surface reaction TiF4(ads) + AlI2(ads) → AlFI2(ads) + TiF3(ads) on Al-terminated Al3Ti(110) / rev-vdW-DF2 / breaking Ti-F bond distance at the TS 2.75 Å / transition-state F–Al distance for the bond being formed 2.12 Å / magnitude of the TS imaginary frequency with the slab atoms held fixed 150 cm^-1 / Q_ads^TS (Bader, net) -2.59 e / zero-point energy correction to the forward activation energy -0.03 eV